According to DFT-r2SCAN, In31MoO32 [P4mm] has an enthalpy of formation of -1.52 eV/atom.